DFT (PBEsol) gives MgZnSSe (Pmm2) (+2.4% (010) biaxial strain) a longest Se bond length in the first coordination shell of 2.572 Å and an out-of-plane strain normal to (010) of -1.884 %.